Computed values

We ran r2SCAN with HSE06's shift on amorphous aluminum silicon oxide (Al0.5Si0.5O1.75) (remark: a learned potential made the glass) and found that its computed Tauc gap is 6.29 eV and its refractive index at 633 nm is 1.552.